DFT results

[r²SCAN on r²SCAN+rVV10 geometries] a free-standing (001) film of 8 cation layers cut from polar orthorhombic (Pca21) Hf0.5Zr0.5O2, polar axis c, Hf and Zr in alternate planes, bare, faces named by its polarization as cut (remark: not checked against measurements; the film left that phase as it relaxed, and what it became depends on the search): surface excess energy per unit area relative to the parent crystal, averaged over both sides = 1.675 J m-2, total energy relative to the bulk m-phase (P21/c) = 400.9 meV per cation, vacuum level difference between the polar faces (positive minus negative) = -0.15 eV
[r2SCAN] amorphous InGaZnO4 (cooled at 3 K/ps), In atom (bonded to 5 O; 3.83 Å from the defect) at an O vacancy holding one H (charge +1; as H on metal; the missing O was bonded to 3 Ga; nearest metals Ga at 1.6 Å, Ga at 2.1 Å, Ga at 2.7 Å, Ga at 2.8 Å and In at 3.3 Å) (remark: such values missed their lab check, which had only other elements; a learned potential made the glass; includes a lasting rearrangement of the glass): ¹¹⁵In quadrupolar coupling constant C_Q = -297 MHz, η (EFG) = 0.57
[ωB97M-V//ωB97X-D3(BJ)] WClBr3⁻(g) → WBr3(g) + Cl⁻(g) (remark: not checked against measurements): fragmentation energy at 0 K = 2.69 eV
[harmonic transition-state theory on optB88-vdW//rev-vdW-DF2] the reaction cyclo[C(CHCH3)CHCHCHCH]* + O* → cyclo[C(CHCH2)CHCHCHCH]* + OH* on Ru(0001) (remark: the same calculation in rev-vdW-DF2 missed its lab check on barriers): log10(k_f/s⁻¹) at 200 °C, per site at unit coverages = -2.7, log10(k_f/s⁻¹) at 300 °C, per site at unit coverages = 0.0, log10(k_f/s⁻¹) at 400 °C, per site at unit coverages = 1.9, 300 °C reverse rate constant per site at unit coverages, log10(k/s⁻¹) = 3.4
[a collision-limit estimate on ωB97M(2)//PBE0-D3(BJ)] the gas-phase reaction ZnMe2(NMe3) → ZnMe2 + NMe3 (remark: not checked against measurements): log10(k∞,max/s⁻¹) at 200 °C = 12.6
[LDA] wurtzite GaN with Zn on 16.7% of the cation sites and Hf on 16.7% of the cation sites, (0001) film at -2% biaxial strain, one quasi-random Ga32Zn8Hf8N48 cell (remark: not checked against measurements): k_t^2 = 2.8 %
[LAK on r²SCAN geometries] amorphous oxide with a metal composition of In:Ga:Zn = 5:1:3, O atom (bonded to 4 In; 3.65 Å from the defect) at an O vacancy (charge +2; the missing O was bonded to 2 In and 2 Zn; nearest metals Zn at 2.3 Å, In at 2.6 Å, Zn at 2.8 Å, In at 2.8 Å and Ga at 3.1 Å) (remark: such values missed their lab check; a learned potential made the glass; includes a lasting rearrangement of the glass): C_Q (e²qQ/h) of ¹⁷O = -1.14 MHz
[RPBE//rev-vdW-DF2] Al(CH3)2F* → Al(CH3)F* + CH3* on Al-terminated Al3Ta(110) (remark: the saddle has no imaginary mode on a rigid slab): activation energy (E_a) relative to the adsorbed reactant state = 0.44 eV, saddle-point energy with respect to the gaseous reactant = -0.32 eV
[r2SCAN] monoclinic HfO2 in P21/c, monoclinic, complex of a substitutional silicon impurity at the hafnium site and the oxygen vacancy, O site (3 × Hf, 2.04–2.14 Å), q = -2: QTAIM charge of a single Hf atom 4.3 Å away from the defect centre = 2.65 e, QTAIM charge of a single O atom 5.2 Å away from the defect centre = -1.29 e
[r²SCAN-D4/SMD//B3LYP-D4] H3PO4-promoted aqueous-phase hydrolysis of the Si-O linkage in the SiF3-OSi(OH)3 cluster representing SiO2, 3 additional explicit H₂O, etchant at 1 mol L⁻¹, alternative pathway (associative) rather than the lowest found (remark: this method missed its lab check; rough, as a constrained structure stands in for a saddle): largest free energy barrier at 25 °C measured from the reactants or any preceding minimum = 39.3 kJ/mol
[transition-state theory on r²SCAN+rVV10 (no better than guessing on published processes)] Mo(110) (bare) against a-Si3N4 terminated by NH2 at 4.3 per nm² and NH at 4.3 per nm², initial uptake of MoCl5 after the inhibitor acetylacetone (enol) (100 Pa; a full layer wherever it stays), precursor partial pressure 10 Pa (remark: this method missed its lab check on sticking probabilities; first steps on ideal surfaces, not a film's selectivity; one patch of a glass that a learned potential made; the slab has a lower form; this approach missed its lab check on selectivity; uptake on Mo(110) is rough; uptake on Si3N4 may be too high): log10 uptake rate on Mo(110) minus log10 uptake rate on Si3N4 at 250 °C = 0.0
[LAK ΔSCF on r²SCAN geometries] amorphous oxide with a metal composition of In:Ga:Zn = 2:1:2, O atom (neighbours Ga at 1.85 Å (which has 4 O), Ga at 1.92 Å (5 O), Zn at 1.99 Å (4 O)), non-defective cell, melt-quench realization 3 (remark: not checked against measurements; a learned potential made the glass): O 1s core-level shift (CLS) from the mean O binding energy in the pristine film = 0.00 eV